DFT-r2SCAN run on low-density amorphous InGaZnO4 (5.24 g/cm³), O atom (bonded to 1 In, 1 Ga and 1 Zn; 2.82 Å from the defect) at an O vacancy holding one H (charge -1; as H on metal; the missing O was bonded to 2 Ga and 1 Zn; nearest metals Ga at 1.8 Å, Ga at 1.9 Å, Zn at 2.4 Å, Zn at 3.1 Å and Zn at 3.3 Å) (remark: not checked against measurements; a learned potential made the glass; metals trap two of the electrons, and in HSE06 such forms are almost never as stable as charge +1; without the cell's charged background, about 0.2 eV higher per unit of positive charge; with the core hole its sign may differ) finished: initial-state O 1s binding energy relative to the average for oxygen in the defect-free film = -0.14 eV, O 1s binding energy shift without final-state effects, relative to the same atom in the absence of the defect = 0.28 eV